Sc$_2$Se$_3$O$_{12}$ (space group P2$_1$/c)
functional: r²SCAN
elastic tensor component C$_{44}$: 23.9 GPa
elastic tensor component C$_{55}$: 26.3 GPa
elastic tensor component C$_{66}$: 40.3 GPa
elastic tensor component C$_{15}$: 5.2 GPa
elastic tensor component C$_{25}$: 4.3 GPa
elastic tensor component C$_{35}$: 5.7 GPa

Mo$_2$Co$_2$NaO$_{10}$H$_3$ (space group C2/m)
functional: r²SCAN+U
elastic tensor component C$_{11}$: 130 GPa
elastic tensor component C$_{12}$: 41.3 GPa
elastic tensor component C$_{13}$: 51.6 GPa
elastic tensor component C$_{22}$: 99.7 GPa
elastic tensor component C$_{23}$: 34.8 GPa
elastic tensor component C$_{33}$: 102 GPa

ZnSc6S4 (space group Cmcm)
functional: r²SCAN
elastic tensor component C$_{44}$: 40.2 GPa
elastic tensor component C$_{55}$: 54.6 GPa
elastic tensor component C$_{66}$: 84.2 GPa

Ga$_2$InZn (space group P2$_1$/m)
functional: r²SCAN
remark: elastically unstable
elastic tensor component C$_{11}$: 82.9 GPa
elastic tensor component C$_{12}$: 28.8 GPa
elastic tensor component C$_{13}$: 49.5 GPa
elastic tensor component C$_{22}$: 75.7 GPa
elastic tensor component C$_{23}$: 53.1 GPa
elastic tensor component C$_{33}$: 85.9 GPa

MnK$_3$O$_3$ (space group P2$_1$/c)
functional: r²SCAN+U
elastic tensor component C$_{44}$: 19.7 GPa
elastic tensor component C$_{55}$: 26.8 GPa
elastic tensor component C$_{66}$: 17.7 GPa
elastic tensor component C$_{15}$: 4.4 GPa
elastic tensor component C$_{25}$: -9.6 GPa
elastic tensor component C$_{35}$: 10.0 GPa

AlGa$_3$Au$_4$La$_2$ (space group P$\bar{4}$m2)
functional: r²SCAN
elastic tensor component C$_{11}$: 160 GPa
elastic tensor component C$_{12}$: 56.2 GPa
elastic tensor component C$_{13}$: 88.8 GPa
elastic tensor component C$_{33}$: 138 GPa
elastic tensor component C$_{44}$: 45.7 GPa
elastic tensor component C$_{66}$: 26.4 GPa

ScSrF$_5$ (space group Immm)
functional: r²SCAN
elastic tensor component C$_{11}$: 176 GPa
elastic tensor component C$_{12}$: 53.4 GPa
elastic tensor component C$_{13}$: 10.9 GPa
elastic tensor component C$_{22}$: 95.7 GPa
elastic tensor component C$_{23}$: 8.9 GPa
elastic tensor component C$_{33}$: 219 GPa

Zr4Ir7Ge6 (space group Im-3m)
functional: r²SCAN
elastic tensor component C$_{11}$: 338 GPa
elastic tensor component C$_{12}$: 152 GPa
elastic tensor component C$_{44}$: 116 GPa

β-V$_2$N (space group P$\bar{3}$1m)
functional: r²SCAN
elastic tensor component C$_{11}$: 485 GPa
elastic tensor component C$_{12}$: 179 GPa
elastic tensor component C$_{13}$: 194 GPa
elastic tensor component C$_{33}$: 482 GPa
elastic tensor component C$_{44}$: 158 GPa
elastic tensor component C$_{15}$: -27.4 GPa

Ru$_5$Sc$_6$As (space group Immm)
functional: r²SCAN
elastic tensor component C$_{44}$: 57.2 GPa
elastic tensor component C$_{55}$: 82.4 GPa
elastic tensor component C$_{66}$: 57.7 GPa

Sc$_6$NiBr$_{10}$ (space group P$\bar{1}$)
functional: r²SCAN+rVV10
elastic tensor component C$_{11}$: 69.0 GPa
elastic tensor component C$_{12}$: 13.7 GPa
elastic tensor component C$_{13}$: 13.2 GPa
elastic tensor component C$_{22}$: 66.1 GPa
elastic tensor component C$_{23}$: 13.6 GPa
elastic tensor component C$_{33}$: 58.9 GPa

La4Cu (space group I4/m)
functional: r²SCAN
elastic tensor component C$_{16}$: 4.6 GPa

AlHfSc$_2$ (space group P4/mmm)
functional: r²SCAN
elastic tensor component C$_{11}$: 149 GPa
elastic tensor component C$_{12}$: 26.6 GPa
elastic tensor component C$_{13}$: 72.7 GPa
elastic tensor component C$_{33}$: 97.7 GPa
elastic tensor component C$_{44}$: 91.4 GPa
elastic tensor component C$_{66}$: 54.0 GPa

RhPS (space group Pca2$_1$)
functional: r²SCAN
elastic tensor component C$_{44}$: 90.7 GPa
elastic tensor component C$_{55}$: 91.2 GPa
elastic tensor component C$_{66}$: 92.3 GPa

La4GeAs2 (space group I-42d)
functional: r²SCAN+rVV10
elastic tensor component C$_{11}$: 112 GPa
elastic tensor component C$_{12}$: 36.3 GPa
elastic tensor component C$_{13}$: 40.2 GPa
elastic tensor component C$_{33}$: 113 GPa
elastic tensor component C$_{44}$: 26.7 GPa
elastic tensor component C$_{66}$: 26.8 GPa

W3B2 (space group Immm)
functional: r²SCAN
remark: elastically unstable
elastic tensor component C$_{44}$: -32.4 GPa
elastic tensor component C$_{55}$: 219 GPa
elastic tensor component C$_{66}$: 274 GPa

RhPd2Cu (space group P4/mmm)
functional: r²SCAN
elastic tensor component C$_{11}$: 311 GPa
elastic tensor component C$_{12}$: 112 GPa
elastic tensor component C$_{13}$: 165 GPa
elastic tensor component C$_{33}$: 240 GPa
elastic tensor component C$_{44}$: 113 GPa
elastic tensor component C$_{66}$: 64.7 GPa

C$_{11}$H$_8$Cl$_2$N$_2$OZn (space group C2/c)
functional: r²SCAN+rVV10
elastic tensor component C$_{11}$: 14.3 GPa
elastic tensor component C$_{12}$: 9.8 GPa
elastic tensor component C$_{13}$: 12.7 GPa
elastic tensor component C$_{22}$: 25.3 GPa
elastic tensor component C$_{23}$: 14.7 GPa
elastic tensor component C$_{33}$: 33.1 GPa

ZrCu$_2$TeS$_2$ (space group C2/m)
functional: r²SCAN
elastic tensor component C$_{44}$: 1.8 GPa
elastic tensor component C$_{55}$: 20.8 GPa
elastic tensor component C$_{66}$: 28.3 GPa
elastic tensor component C$_{15}$: 18.1 GPa
elastic tensor component C$_{25}$: 13.5 GPa
elastic tensor component C$_{35}$: 17.1 GPa

YRh8P2 (space group C2/m)
functional: r²SCAN
elastic tensor component C$_{44}$: 114 GPa
elastic tensor component C$_{55}$: 97.1 GPa
elastic tensor component C$_{66}$: 115 GPa
elastic tensor component C$_{15}$: -0.9 GPa
elastic tensor component C$_{25}$: -11.5 GPa
elastic tensor component C$_{35}$: 31.9 GPa

Al$_4$Fe$_5$Ti (space group P4/mmm)
functional: r²SCAN
elastic tensor component C$_{11}$: 261 GPa
elastic tensor component C$_{12}$: 83.1 GPa
elastic tensor component C$_{13}$: 90.2 GPa
elastic tensor component C$_{33}$: 205 GPa
elastic tensor component C$_{44}$: 115 GPa
elastic tensor component C$_{66}$: 115 GPa

Y2Au4InGa3 (space group P-4m2)
functional: r²SCAN
elastic tensor component C$_{11}$: 128 GPa
elastic tensor component C$_{12}$: 81.1 GPa
elastic tensor component C$_{13}$: 94.5 GPa
elastic tensor component C$_{33}$: 152 GPa
elastic tensor component C$_{44}$: 32.1 GPa
elastic tensor component C$_{66}$: 30.6 GPa

VRhO$_4$ (space group Pnc2)
functional: r²SCAN
elastic tensor component C$_{44}$: 70.7 GPa
elastic tensor component C$_{55}$: 100 GPa
elastic tensor component C$_{66}$: 135 GPa

InCoY$_3$ (space group P$\bar{1}$)
functional: r²SCAN
elastic tensor component C$_{24}$: 2.3 GPa
elastic tensor component C$_{25}$: -0.6 GPa
elastic tensor component C$_{26}$: 7.8 GPa
elastic tensor component C$_{34}$: 5.0 GPa
elastic tensor component C$_{35}$: 1.6 GPa
elastic tensor component C$_{36}$: -1.1 GPa

Ca2FePtO6 (space group C2/m)
functional: r²SCAN+U
elastic tensor component C$_{46}$: -13.7 GPa

CaAuInGa (space group C2/m)
functional: r²SCAN
elastic tensor component C$_{46}$: 0.4 GPa

Sc3As2Te (space group P63/mmc)
functional: r²SCAN
elastic tensor component C$_{11}$: 151 GPa
elastic tensor component C$_{12}$: 47.2 GPa
elastic tensor component C$_{13}$: 53.9 GPa
elastic tensor component C$_{33}$: 142 GPa
elastic tensor component C$_{44}$: 68.5 GPa

BiAg$_2$O$_3$ (space group Pnn2)
functional: r²SCAN
elastic tensor component C$_{44}$: 18.3 GPa
elastic tensor component C$_{55}$: 2.2 GPa
elastic tensor component C$_{66}$: 19.5 GPa

RbGeBr$_3$ (space group R3m)
functional: r²SCAN+rVV10
elastic tensor component C$_{11}$: 30.6 GPa
elastic tensor component C$_{12}$: 8.7 GPa
elastic tensor component C$_{13}$: 9.8 GPa
elastic tensor component C$_{33}$: 16.1 GPa
elastic tensor component C$_{44}$: 12.6 GPa
elastic tensor component C$_{14}$: 5.1 GPa

BiY$_4$PSe$_2$ (space group P2/m)
functional: r²SCAN+rVV10
elastic tensor component C$_{11}$: 136 GPa
elastic tensor component C$_{12}$: 38.7 GPa
elastic tensor component C$_{13}$: 53.4 GPa
elastic tensor component C$_{22}$: 142 GPa
elastic tensor component C$_{23}$: 56.3 GPa
elastic tensor component C$_{33}$: 126 GPa

WRb$_2$Se$_4$ (space group Pnma)
functional: r²SCAN+rVV10
elastic tensor component C$_{44}$: 6.8 GPa
elastic tensor component C$_{55}$: 9.7 GPa
elastic tensor component C$_{66}$: 7.6 GPa

GaZn$_3$Ag$_4$Sr$_2$ (space group P$\bar{4}$m2)
functional: r²SCAN
elastic tensor component C$_{11}$: 90.7 GPa
elastic tensor component C$_{12}$: 30.7 GPa
elastic tensor component C$_{13}$: 55.7 GPa
elastic tensor component C$_{33}$: 69.4 GPa
elastic tensor component C$_{44}$: 21.4 GPa
elastic tensor component C$_{66}$: 7.5 GPa